CaNi6Sb4 (calcium nickel antimonide) in P-6m2 by r²SCAN => L* (CIELAB colour) 72, CIELAB a* 0.00, CIELAB b* 3, chroma (C*_ab) 3
intermetallic Ca3Cd2Ga in P-3m1 by r²SCAN => L* (CIELAB colour) 78, CIELAB a* 5, CIELAB b* -4, chroma (C*_ab) 6
W2MoCoB3 in Cmcm by r²SCAN => L* (CIELAB colour) 81, CIELAB a* -1, CIELAB b* 5, chroma (C*_ab) 5
intermetallic Ca2AgGa3 in Cm by r²SCAN => L* (CIELAB colour) 81, CIELAB a* -2, CIELAB b* -1, chroma (C*_ab) 2
AgHf4N3 in R-3m by r²SCAN => L* (CIELAB colour) 83, CIELAB a* 6, CIELAB b* -2, chroma (C*_ab) 6
intermetallic ScHfNi4Ga2 in P-6m2 by r²SCAN => L* (CIELAB colour) 73, CIELAB a* 4, CIELAB b* 0.00, chroma (C*_ab) 4
TaPdPt6 in P4/mmm by r²SCAN => L* (CIELAB colour) 85, CIELAB a* 0.00, CIELAB b* 1, chroma (C*_ab) 1
Y2RuAlC in P4/mmm by r²SCAN => L* (CIELAB colour) 76, CIELAB a* 1, CIELAB b* -6, chroma (C*_ab) 6